Simulation summary

Zr3Fe2Rh in P4/mmm, (110) surface, 9.0 Å film; r²SCAN; surface energy per unit area: 1.85 J m-2
anatase HfO<sub>2</sub>(110) surface in I4<sub>1</sub>/amd, t<sub>film</sub> = 8.4 Å; LDA (remark: doubtful: it includes the strain energy of another functional's geometry); surface energy per unit area: 1.95 J m-2
RbKCdO<sub>2</sub>(110) surface in I4mm, t<sub>film</sub> = 8.5 Å; SevenNet-l3i5 (machine-learned potential); surface energy per unit area: 0.13 J m-2
Sc5Bi4Te in I4/m, (100) surface, 9.3 Å film; HSE06 (remark: doubtful: it includes the strain energy of another functional's geometry); surface energy per unit area: 0.68 J m-2
Nb<sub>3</sub>MoAl<sub>2</sub>C<sub>2</sub>(11-20) surface in P3m1, t<sub>film</sub> = 7.7 Å; PET-OMat-S (machine-learned potential); surface energy per unit area: 2.44 J m-2
BaIrAs<sub>2</sub>(001) surface in Cmcm, t<sub>film</sub> = 11.3 Å; r²SCAN; surface energy per unit area: 0.70 J m-2
Nb<sub>2</sub>Al<sub>3</sub>(100) surface in C2/m, t<sub>film</sub> = 10.4 Å; PBEsol; surface energy per unit area: 1.96 J m-2
Ru<sub>2</sub>CoCu(11-20) surface in P-6m2, t<sub>film</sub> = 6.5 Å; LDA (remark: doubtful: it includes the strain energy of another functional's geometry); surface energy per unit area: 3.33 J m-2
FeCo<sub>5</sub>(10-10) surface in P-62m, t<sub>film</sub> = 14.8 Å; r²SCAN (remark: doubtful: it includes the strain energy of another functional's geometry); surface energy per unit area: 2.36 J m-2
NaCl-type RuH(110) surface, t<sub>film</sub> = 5.6 Å; HISS (remark: doubtful: it includes the strain energy of another functional's geometry); surface energy per unit area: 2.51 J m-2
Pd<sub>5</sub>Ag<sub>3</sub>(110) surface in Fmmm, t<sub>film</sub> = 4.5 Å; EAM (force field); surface energy per unit area: 1.26 J m-2
Cu<sub>2</sub>SiS<sub>3</sub>(100) surface in Cmc2<sub>1</sub>, t<sub>film</sub> = 5.4 Å; HSE06; surface energy per unit area: 0.20 J m-2
MgZn2N2 in P-3m1, (10-11) surface, 10.2 Å film; optPBE-vdW (remark: doubtful: it includes the strain energy of another functional's geometry); surface energy per unit area: 0.88 J m-2
Cu<sub>2</sub>HfS<sub>2</sub>Se(001) surface in C2/m, t<sub>film</sub> = 19.9 Å; r²SCAN; surface energy per unit area: 0.44 J m-2
Sc<sub>3</sub>Ru<sub>3</sub>BP<sub>2</sub>(10-10) surface in P-62m, t<sub>film</sub> = 22.6 Å; r²SCAN+SOC (remark: doubtful: it includes the strain energy of another functional's geometry); surface energy per unit area: 2.18 J m-2
SrIrGe<sub>3</sub>(100) surface in I4mm, t<sub>film</sub> = 8.9 Å; PBEsol; surface energy per unit area: 1.01 J m-2
ZrRuRhGa(110) surface in F-43m, t<sub>film</sub> = 4.4 Å; r²SCAN+SOC (remark: doubtful: it includes the strain energy of another functional's geometry); surface energy per unit area: 1.95 J m-2
Fe<sub>2</sub>Pd<sub>8</sub>Sb(100) surface in C2/m, t<sub>film</sub> = 6.7 Å; HSE06 (remark: doubtful: it includes the strain energy of another functional's geometry); surface energy per unit area: 1.62 J m-2
Ti2VN3 in P21/m, (010) surface, 5.9 Å film; PBEsol; surface energy per unit area: 2.81 J m-2
Li<sub>3</sub>In<sub>2</sub>(10-11) surface in R-3m, t<sub>film</sub> = 11.7 Å; AM05; surface energy per unit area: 0.78 J m-2
ordered Cd<sub>0.25</sub>Zn<sub>0.75</sub>S<sub>0.5</sub>Te<sub>0.5</sub>(11-20) surface in P3m1, t<sub>film</sub> = 6.2 Å; HSE06; surface energy per unit area: 0.28 J m-2
Ag<sub>3</sub>CuIn<sub>3</sub>(10-11) surface in P6<sub>3</sub>/mmc, t<sub>film</sub> = 7.6 Å; HSEsol (remark: doubtful: it includes the strain energy of another functional's geometry); surface energy per unit area: 0.84 J m-2
Fe<sub>7</sub>Ni<sub>2</sub>(0001) surface in P-3m1, t<sub>film</sub> = 14.6 Å; EAM (force field); surface energy per unit area: 2.05 J m-2
V<sub>2</sub>Ni<sub>3</sub>(001) surface in Cmcm, t<sub>film</sub> = 8.2 Å; PET-OMat-S (machine-learned potential); surface energy per unit area: 2.36 J m-2